Simulation summary

## Zr2Pt3S5Se5 (P3m1)
r2SCAN+D3(BJ) results
crystallographic density Dx: 6.870 g cm⁻³
mean NN distance: 2.518 Å
a-axis lattice constant: 3.667 Å
lattice parameter c: 27.46 Å
average nearest-neighbor distance at the 6-coordinate Zr site: 2.615 Å

## Ag8CuBi3 (P3m1)
r²SCAN results
crystallographic density Dx: 10.19 g cm⁻³
mean NN distance: 2.860 Å
a-axis lattice constant: 3.201 Å
lattice parameter c: 28.53 Å
mean first-shell distance at the Bi site: 3.184 Å

## Ca1 Ni1 O2 (P4/mmm)
HSE06 results
crystallographic density Dx: 4.742 g cm⁻³
mean NN distance: 2.242 Å
a-axis lattice constant: 3.195 Å
lattice parameter b: 3.196 Å
lattice parameter c: 4.484 Å
average nearest-neighbor distance at the 6-coordinate Ca site: 2.254 Å

## Ag1 Al1 Te2 (Amm2)
r²SCAN results
crystallographic density Dx: 5.197 g cm⁻³
mean NN distance: 2.649 Å
a-axis lattice constant: 8.912 Å
lattice parameter b: 8.847 Å
lattice parameter c: 12.64 Å

## C2 O1 Zr6 (P42/mnm)
r²SCAN results
crystallographic density Dx: 6.477 g cm⁻³
mean NN distance: 2.289 Å
a-axis lattice constant: 5.468 Å
lattice parameter c: 10.07 Å
average nearest-neighbor distance at the 3-coordinate Zr site: 2.299 Å

## Co1 Mn3 Ni7 Pt1 (Pmm2)
r²SCAN results
crystallographic density Dx: 9.788 g cm⁻³
mean NN distance: 2.508 Å
a-axis lattice constant: 3.584 Å
lattice parameter b: 3.635 Å
lattice parameter c: 10.81 Å
average nearest-neighbor distance at the 12-coordinate Mn site: 2.551 Å

## HgZn4Se2Te3 (R3m)
HSE06 results
crystallographic density Dx: 6.000 g cm⁻³
mean NN distance: 2.575 Å
a-axis lattice constant: 4.276 Å
lattice parameter c: 52.59 Å
average nearest-neighbor distance at the 4-coordinate Hg site: 2.769 Å

## Cl3 Cs1 Ga1 (Pm-3m)
r²SCAN results
crystallographic density Dx: 3.767 g cm⁻³
mean NN distance: 2.786 Å
a-axis lattice constant: 5.145 Å
average nearest-neighbor distance at the 6-coordinate Ga site: 2.573 Å

## NbPt2Se3Te3 (P3m1)
r2SCAN+D3(BJ) results
crystallographic density Dx: 8.479 g cm⁻³
mean NN distance: 2.620 Å
a-axis lattice constant: 3.796 Å
lattice parameter c: 17.30 Å
average nearest-neighbor distance at the 6-coordinate Nb site: 2.739 Å

## C2 Ge1 Si2 (R3m)
r2SCAN+rVV10 results
crystallographic density Dx: 3.878 g cm⁻³
mean NN distance: 1.898 Å
a-axis lattice constant: 3.084 Å
lattice parameter c: 47.66 Å
mean first-shell distance at the Ge site: 1.955 Å

## B2 Ga5 N8 Sc1 (P3m1)
HSE06 results
crystallographic density Dx: 5.265 g cm⁻³
mean NN distance: 1.805 Å
a-axis lattice constant: 3.091 Å
lattice parameter c: 20.09 Å
average nearest-neighbor distance at the 4-coordinate Ga site: 1.919 Å

## B2 Fe3 Tl2 (Cmmm)
PBEsol results
crystallographic density Dx: 11.19 g cm⁻³
mean NN distance: 2.290 Å
a-axis lattice constant: 2.941 Å
lattice parameter b: 20.86 Å
lattice parameter c: 2.894 Å
average nearest-neighbor distance at the 14-coordinate Tl site: 2.984 Å

## As2 Bi1 K4 Sb1 Sn4 (I4mm)
r²SCAN results
crystallographic density Dx: 4.289 g cm⁻³
mean NN distance: 3.161 Å
a-axis lattice constant: 7.664 Å
lattice parameter c: 14.66 Å
average nearest-neighbor distance at the 4-coordinate Sn site: 3.006 Å

## Pb1 S1 (I4/mmm)
PBEsol results
crystallographic density Dx: 7.755 g cm⁻³
mean NN distance: 2.923 Å
a-axis lattice constant: 4.186 Å
lattice parameter c: 5.846 Å
average nearest-neighbor distance at the 4-coordinate Pb site: 2.942 Å
experimental value: Pb1 S1 (galena, Fm-3m): density 7.6 g/cm³

## Co1 Mn1 Pt6 (P4mm)
PBEsol results
crystallographic density Dx: 18.64 g cm⁻³
mean NN distance: 2.705 Å
a-axis lattice constant: 3.851 Å
lattice parameter c: 7.713 Å
average nearest-neighbor distance at the 12-coordinate Mn site: 2.735 Å

## Cu2SiSe3 (Cm), Cm order with 50% unlike pairs
r²SCAN results
crystallographic density Dx: 5.181 g cm⁻³
mean NN distance: 2.312 Å
a-axis lattice constant: 6.796 Å
lattice parameter b: 11.73 Å
lattice parameter c: 6.698 Å
conventional unit-cell parameter β: 109.7 deg
experimental value: Cu2SiSe3 (β, monoclinic, Cc): density 5.15 g/cm³